First-principles data

Ca2MgPbGe2 in I-4
functional: r2SCAN+SOC
remark: doubtful: it includes the strain energy of another functional's geometry
energy per atom referenced to the P4̄m2-ordered phase with 100% unlike pairs: 56.67 meV atom⁻¹